Formula, Symmetry, Theory, Volume per atom [Å³/atom]
tetragonal Nb₆CrRh, "I4/mmm, #139", r²SCAN, 16.7
trigonal HfTa₂Cr₈Al, "P3m1, #156", r²SCAN, 13.6
monoclinic V₂OBr₃, "P2₁/m, #11", r2SCAN+U+rVV10, 22.2
hexagonal URuGa, "P-62m, #189", r²SCAN, 18.3
triclinic RuCl₂F₅, "P-1, #2", r2SCAN+rVV10, 17.2
monoclinic Y₄Ni₂InGe₄, "C2/m, #12", r²SCAN, 19.8
AgGe2SiAs4, Fmm2, r²SCAN, 23.3
hexagonal Mg₃Ag, "P6₃/mmc, #194", r²SCAN, 19.8
monoclinic NiCo₂IrSe₈, "P2/m, #10", r²SCAN, 18.3
monoclinic Cs₂AcScSe₄, "P2/m, #10", r2SCAN+rVV10, 33.6
triclinic Ni₂AuSe₄, "P-1, #2", r²SCAN, 21.8
tetragonal Fr₂AgF₈, "I4/mmm, #139", r²SCAN, 19.4